| Formula | Symmetry | System | Method | Remark | Result |
|---|---|---|---|---|---|
| Si2H6* → 2 SiH3* on Si-terminated NbSi2(10-12) with 3.9 N(CH3)2/nm² preadsorbed | - | 1.53 nm² of surface per periodic cell | rev-vdW-DF2 | the layer rearranges into a higher form than its reference, and a lower one may exist; an earlier saddle may be higher | breaking Si–Si bond length in the transition state 3.36 angstrom; magnitude of the imaginary vibrational wavenumber at the saddle point, slab kept rigid 77 1/cm; q_ads(TS), net Bader charge -0.82 e; ΔZPE‡ (forward) 0.00 eV |
| outward migration of chlorine at the Co/Si-terminated (100) surface of CoSi | - | θ = 1.3 Cl atoms nm⁻², segregation from the preferred site 2.15–4.3 Å deep to the preferred surface site | RPBE on rescaled rev-vdW-DF2 geometries | not checked against measurements; metastable, as a structure with a displaced host atom lies over 1 eV lower; a lower route may have been missed; the saddle leads to a state with a displaced host atom; not the effective barrier, as the route passes a lower minimum that would trap the atom | energy of the saddle point relative to the starting site, without zero-point energy 0.07 eV |
| the reaction SiHCH2CHCH2* → CH2CHCH2* + SiH* on Co/Si-terminated CoSi2(110) | - | - | harmonic transition-state theory on rev-vdW-DF2 | this method missed its lab check on barriers; the surface itself rearranges | log₁₀ of the forward rate constant k_f (s⁻¹) at 200 °C 2.6; log₁₀ of the forward rate constant k_f (s⁻¹) at 300 °C 4.8; log₁₀ of the forward rate constant k_f (s⁻¹) at 400 °C 6.3 |
| orthorhombic YF3 | - | nickel at the yttrium position | HSE | this charge state isn't settled | d_NN(Ni–F) at q = 0 1.80 angstrom; Ni dopant offset from the lattice site at q = 0 0.60 angstrom; d_NN(Ni–F) at q = -1 1.96 angstrom; Ni dopant offset from the lattice site at q = -1 0.50 angstrom; d_NN(Ni–F) at q = -2 2.06 angstrom; Ni dopant offset from the lattice site at q = -2 0.78 angstrom |
| wurtzite ZnO | P63mc, no. 186 | chromium at the zinc position, charge +1, spin 3/2, about Cs symmetry, nucleus: Cr with 4 O at 1.88 to 1.92 Å, part of the defect and with the most spin | PBEsol on HSE06 geometries | not checked against measurements | ⁵³Cr quadrupole coupling constant -20.7 MHz |
| sapphire (Al2O3) | - | silicon-chlorine pair (Si_Al–Cl_O), charge +1, spin 1/2, about C1 symmetry, nucleus: O with 3 Al at 1.81 to 1.92 Å, 2.46 Å from the atom with the most spin | r²SCAN on HSE06 geometries | this charge is never the stable one | ¹⁷O quadrupolar coupling constant C_Q 2.72 MHz; net unpaired spin inside the atomic Voronoi polyhedron 0.062 electrons |
| loss of one H atom from adsorbed CH3OH to the Ru(0001) surface, leaving CH2OH* and H*, at a CH3 precoverage of 5.9 per nm² | - | 1.02 nm² of surface per periodic cell | r²SCAN+rVV10//rev-vdW-DF2 | the same calculation in rev-vdW-DF2 missed its lab check on clean surfaces' barriers | transition-state energy relative to the adsorbed reactant 0.70 eV; reverse barrier height, E_b,rev, from products at infinite separation on the surface 0.99 eV; TS energy shift, covered minus clean surface, gas-referenced 0.40 eV |
| V2N | P-31m, no. 162 | interstitial carbon atom, a further low-energy position, kick-out configuration with C in place of N and host N off its regular sites, C neighboring 6 V and lying 0.01 Å off the closest ideal N site | r²SCAN | not checked against measurements; the lowest interstitial has a host atom off its site, which may take a high barrier to reach | energy relative to the most stable r2SCAN site (C with 6 V and 1 N neighbors, host N displaced off the lattice sites) excluding zero-point energy 0.06 eV |
| C dangling bond back-bonded to three Si atoms near the SiO2/4H-SiC(1-100) interface | - | 1.2 Å into the 4H-SiC from interface 2, total charge 0, reaction: C• + H2 → C-H + H | HSE06 + transition-state theory with a kT/h prefactor | one path at one site in one model; this method missed its lab check | log10 of the forward rate constant (s⁻¹) from the ZPE-corrected barrier at 125 °C 3.4; log10 of the forward rate constant (s⁻¹) from the ZPE-corrected barrier at 400 °C 7.5; common logarithm of the zero-point-corrected back-reaction rate in s⁻¹ at 125 °C 5.0; common logarithm of the zero-point-corrected back-reaction rate in s⁻¹ at 400 °C 8.5 |
| Co(0001) with no preadsorbed species | - | band of the skeletal bend at CH bonded to two C and Co (the higher in wavenumber of 2 such; 2 modes per cell) at the reacting site after the step aniline → NHPh* + H* (aniline dissociates at a bond to H), cell covering 0.8 square nanometres | rev-vdW-DF2 | not checked against measurements; the product may have lower forms | IR intensity per cell with the field normal to the surface 0.6 km/mol |
| TiB2 | P6/mmm | Hf migration by the vacancy mechanism, on Ti's site, paired with a vacancy of Ti | PBEsol on r²SCAN geometries | the same calculation in r2SCAN missed its lab check; may not be converged with the cell's size | activation energy of diffusion at a fixed vacancy concentration 6.68 eV |
| Ta self-diffusion along the Σ11 (332)[1-10] symmetric tilt grain boundary in bcc Ta | - | - | RPBE | the same calculation in r2SCAN missed its lab check | E_m^vac along [1-10] for Ta 1.02 eV; E_m^vac along [11-3] for Ta 0.46 eV; diffusion barrier of the Ta self-interstitial along [1-10] 0.63 eV; diffusion barrier of the Ta self-interstitial along [11-3] 0.71 eV |
| amorphous phase of La2Si2O7 | - | one He atom, at one cell's bottleneck, in a ring of 4 La and 4 O atoms, centred 1.65 Å from the nearest atom of the undisturbed glass, closest contact He to O 2.08 Å | r²SCAN+rVV10 | a learned potential made the glass; bonds of the glass change | hopping distance for the barrier crossing 5.1 angstrom; greatest start-to-end displacement of an atom of the glass matrix in the activated hop 0.2 angstrom; migration energy E_m for that individual jump from its shallower side, computed with coarser settings 0.66 eV; energy barrier for that single jump from its lower-energy side at coarser settings 0.71 eV |
| aqueous cleavage of the Si-O bond of Si(OH)3-OAs(OH)2 (a cluster model of arsenic-doped oxide) by F⁻ with NH4⁺ | - | reactants plus 3 explicit H2O, preformed etchant complex conc. 1 M, associative mechanism | ωB97M-V/SMD//B3LYP-D4 | this method missed its lab check | gas-phase electronic term ΔE‡_gas of the Gibbs energy of activation at 25 °C -75.7 kJ/mol; implicit solvation contribution to the free energy barrier at 25 °C 46.1 kJ/mol; zero-point correction to the Gibbs free energy barrier at 25 °C 15.9 kJ/mol; finite-temperature enthalpy correction to the Gibbs free energy barrier (without ZPVE) at 25 °C -4.1 kJ/mol; −TΔS‡ at 25 °C 64.3 kJ/mol |
| HF(a) + O(a) → OH(a) + F(a) on Ir(100) | - | - | harmonic transition-state theory on r²SCAN+rVV10//rev-vdW-DF2 | the same calculation in rev-vdW-DF2 missed its lab check on barriers; no saddle was found on the path | log10 of the forward rate constant in s⁻¹ at 200 °C, per site at unit coverages 11.5; log10 of the forward rate constant in s⁻¹ at 300 °C, per site at unit coverages 11.6; log10 of the forward rate constant in s⁻¹ at 400 °C, per site at unit coverages 11.6 |
| Ge-O bond breaking in the cluster Ge(GeH3)(OH)2-OGeH3, modelling the native oxide of germanium, by H3PO4 in aqueous solution | - | 3 additional explicit water molecules, 1 M etchant, associative mechanism | ωB97M-V/C-PCM//B3LYP-D4 | this method missed its lab check | complexation free energy at 25 °C (reactant complex minus separated reactants) 0.2 kJ/mol; Gibbs free energy difference ΔG at 25 °C of transition state 1 (Ge-O formation accompanied by H transfer) with respect to the sum of the isolated reactants 58.5 kJ/mol; Gibbs energy of the addition intermediate at 25 °C measured from the isolated reactants 26.8 kJ/mol; ΔG_PC relative to isolated reactants (T = 25 °C) 18.7 kJ/mol |
| amorphous indium gallium oxide with an atomic In:Ga ratio of 3:1 | - | O atom (bonded to 4 In; 3.46 Å from the defect) at an O vacancy holding one H (charge -1; as H on metal; the missing O was bonded to 4 In; nearest metals In at 1.7 Å, In at 2.3 Å, In at 2.4 Å, In at 2.7 Å and In at 3.2 Å) | r²SCAN | such values missed their lab check; a learned potential made the glass; it may ionize in a larger cell; metals trap two of the electrons, and in HSE06 such forms are almost never as stable as charge +1; the sign means little, as η is near 1 | ¹⁷O quadrupolar coupling constant C_Q 2.16 MHz; EFG asymmetry parameter η 0.92 |
| β-Si3N4 (0001) face with 6.0 F/nm² plus 6.0 NH/nm² | - | recoil ejection of NH from the surface, kick 25° from the outward normal at a random open azimuth to the group NH as a whole, which has 2 N-Si bonds to the surface and whose N lies 1.32 Å below the highest atom, 1.50 nm² cell at 0 K, one trajectory after a recoil of 11.47 eV | r²SCAN molecular dynamics | - | E_k of NH normal to the surface (t = 63.46 fs) 1.78 eV |
| layered hexagonal (held flat) Al0.75Sc0.25N with Zn on 8.33% of the cation sites and Hf on 8.33% of the cation sites | - | stress-free, one quasi-random Al28Sc12Hf4Zn4N48 cell | r²SCAN+rVV10 | not checked against measurements | energy difference from the wurtzite phase, E − E_wurtzite 76.1 meV per formula unit |
| quartz (SiO2) | P3221, no. 154 | vacancy-zirconium pair (Va_Si–Zr_Si), total magnetic moment 1 μB for q = +1 and 0 μB for q = 0 | HISS | this method missed its lab check | (0/+) thermodynamic transition level above the valence band edge 1.69 eV; (0/+) thermodynamic transition level below the conduction band edge 7.28 eV |
| the first transition state in the aqueous cleavage of the Si-Ge bond of Si(GeH3)3-GeH3 (a cluster model of SiGe) by OH⁻ with N(CH3)4⁺ | - | 3 further explicit waters, etchant at 1 mol/L, its parts already together, associative path; at this point: Si-O forms | ωB97M-V/SMD//B3LYP-D4 | - | Wiberg index of the scissile Si–Ge bond to the leaving group 0.85; central Si atomic charge (IAO) 0.18 e; net atomic charge of the leaving Ge from IAO population analysis 0.08 e; forming-bond Si–O Wiberg index 0.17 |
| hydroxylated monoclinic HfO2(-111) slab carrying 2.3 bridging and 2.3 terminal OH groups per square nanometer | - | band of the O-H stretch of hydrogen-bonded OH bonded to two Hf (the highest in wavenumber of 3 such; one mode per cell) at the reacting site after the step O-H* + TaCl5 → O-TaCl4* + HCl, cell covering 1.3 square nanometres | r²SCAN+rVV10 | the product may have lower forms | ⟨d⟩ of the stretching bonds 0.979 angstrom; Cartesian spring constant between the bonded atoms along the internuclear axis 39.3 eV/Å²; hydrogen-bonded H···Cl separation 2.00 angstrom |
| amorphous indium gallium oxide with an atomic In:Ga ratio of 1:5 | - | O atom (bonded to 3 Ga; 3.74 Å from the defect) at an O vacancy with one H 2.8 Å away (charge -1; as H on metal; the missing O was bonded to 3 Ga; the metals nearest to the vacant site are Ga at 1.5 Å, Ga at 1.7 Å, Ga at 2.2 Å, Ga at 3.2 Å and Ga at 3.3 Å) | LAK on r²SCAN geometries | such values missed their lab check; a learned potential made the glass; metals trap two of the electrons, and in HSE06 such forms are almost never as stable as charge +1; the sign means little, as η is near 1 | ¹⁷O quadrupolar coupling constant C_Q -1.73 MHz |
| the gas-phase dissociative electron attachment e⁻ + NiCl2(NHMe2) → NiCl(NHMe2) + Cl⁻ | - | - | CCSD(T)//ωB97X-D3(BJ) | not checked against measurements | thermodynamic threshold energy at 0 K -0.20 eV |
| aqueous conversion of [WO2(C2HO4)(C2O4)(OH)]²⁻ (distorted octahedral, singlet, ligand bound by 3 carboxyl O, protonated at carboxyl O) to [WO2(C2O4)2]²⁻ (octahedral, singlet, ligand bound by 4 carboxyl O) | - | balanced by liquid water; ligand, in any protonation state: oxalate | PBE0-D3(BJ)/SMD//B3LYP-D4 with no outer waters | not checked against measurements | standard Gibbs free energy change at 25 °C -19.8 kJ/mol |
| macedonite (TiPbO3) | - | strontium at the lead position | r²SCAN | - | Bader charge on Sr for defect charge state q = 0 1.64 e |
| phosphorus on the silicon site near the interface of HfO2/SiO2 on Si0.75Ge0.25(001) strained to silicon | - | Si0.75Ge0.25 side, 2.1 Å from interface 1, i.e. the upper (001) face of Si0.75Ge0.25 meeting SiO2 | HISS | one site in one model; one charge is only metastable; includes a wider rearrangement of the stack; the same calculation in HSE06 missed its lab check | 0/-1 CTL relative to the Si0.75Ge0.25 VBM 1.33 eV |
| TS of Sc–N bond cleavage by OH⁻ in water, for the ScF2(H2O)–NHSc(OH)2(H2O) cluster model of ScN | - | 3 further explicit waters, etchant at 1 mol/L, hydrolysis; at this point: Sc-N breaks and H transfer | B3LYP-D4/C-PCM | - | distance between the central Sc and the leaving N 2.786 angstrom; magnitude of the imaginary frequency ν‡ 142 1/cm |
| the product complex of the gas-phase protolysis Nb(CH3O)5 + HI → Nb(CH3O)4I + CH3OH | - | singlet | ωB97X-D3(BJ) | - | relative entropy at 298 K and 1 bar (vs. separated reactants) -154.5 J/(mol K); Hirshfeld charge of the first reactant fragment 0.15 e |
| reaction HfCl4* + SiI3* → HfCl3* + SiClI3* on HfSi(210) with Si termination (axis convention b < c < a) | - | - | r²SCAN+rVV10//rev-vdW-DF2 | this method puts whole depositions too far uphill; an adsorbate has partly split; a pose with a barely broken bond is lower | reaction energy at infinite separation of the adsorbed species 0.82 eV |
| hydroxylated m-ZrO2(-111) slab with 4.5 bridge-bonded OH per nm² of surface | - | Br atom (in Br3Zr; bonded to Zr) of the adsorbed product of the step O-H* + ZrBr4 → O-ZrBr3* + HBr, at a coverage of 0.75/nm² | HSE06 ΔSCF on r²SCAN+rVV10 geometries | not checked against measurements; the product may have lower forms | Br 3d5/2 XPS chemical shift referenced to the Br atom bonded to Zr in the free ZrBr4 molecule -2.69 eV |
| adsorbate-free cubic-phase TaN(100) with structural distortion | - | N atom (bonded to 2 C and Si) of intact adsorbed SiH3(NiPr2), at a coverage of 0.65/nm² | PBEsol ΔSCF on r²SCAN+rVV10 geometries | not checked against measurements; the thin slab distorts; the surface is metastable, as it has a lower form; the slab is probably too thin, so it may be 0.4 eV off; at best metastable, as a reacted form is lower; the hole is probably overscreened in this small cell | vacuum-referenced N 1s BE shift (adsorbate-free substrate's work function added) from the gas-phase SiH3(NiPr2) value for N with bonds to 2 C and Si -1.23 eV |